Calculations on tetragonal Ta-Ru-Al compound Ta2Ru3Al [No. 123] with SevenNet-l3i5 (machine-learned potential) yield a c44 of 15.19 GPa, a Poisson's ratio from the Hill-averaged bulk and shear moduli of 0.442, a polycrystalline longitudinal elastic wave velocity vl of 4.836 km s⁻¹, a polycrystalline shear wave velocity of 1.564 km s⁻¹ and a Debye temperature derived from elastic moduli of 213.8 K.
Calculations on monoclinic Sc6InGa2S3 (scandium indium gallium sulfide) [No. 12] with vdW-DF3-opt2 yield a near-Fermi-level density of states (DOS, window half-width ≈ 0.4 eV) of 0.470 states/eV per atom.
Calculations on cubic ordered Al0.5Ga0.5Co [No. 225] with TPSS yield a ΔEf of -0.49 eV atom⁻¹.
Calculations on monoclinic Mn-Fe-Pd-Ni compound Mn2Fe2PdNi [No. 10] with MACE-MPA-0 (machine-learned potential) yield a ΔEf of 0.08 eV atom⁻¹.
With GW (G0W0 from HSE06), we obtain for rhombohedral TaSe2H [No. 160] (on the lattice of TaS2H) a calculated band gap Eg of 2.23 eV.
Calculations on tetragonal silicon dioxide [No. 122] with DFT (r2SCAN) yield a calculated band gap Eg of 6.56 eV. Experimentally, SiO2 (phase not stated) has a band gap of 9.0 eV (indirect).
Calculations on orthorhombic BaCaHgSb2 (barium calcium mercury antimonide) [No. 36] with DFT-PBEsol yield an average volume per atom of 31.8 Å³ per atom.
With DFT-PBEsol, we obtain for tetragonal Al4InP4Sb [No. 82] a harmonic mean of the directional hole effective masses of 0.292 m0, a polycrystalline shear modulus in the Voigt-Reuss-Hill approximation of 38.96 GPa, a modulus of elasticity (Hill average) of 99.60 GPa, a c11 of 118.4 GPa, a c12 of 48.27 GPa and a c13 of 57.58 GPa.
Calculations on tetragonal Cu2ZnBr4 (copper zinc bromide) [No. 111] with DFT (r2SCAN) (remark: without LO-TO splitting) yield an ω_max(Γ) of 205 1/cm.
Calculations on tetragonal LaNiGe2Si [No. 107] with DFT-PBEsol (remark: without LO-TO splitting) yield an ω_max(Γ) of 351 1/cm.
With HISS, we obtain for rhombohedral HgCd4Se2Te3 [No. 160] a calculated Eg^dir of 1.067 eV and a harmonic mean of the directional hole effective masses of 0.231 m0.
Calculations on orthorhombic HfNb2WP4 (hafnium niobium tungsten phosphide) [No. 25] with optB86b-vdW yield an average volume per atom of 15.9 Å³ per atom.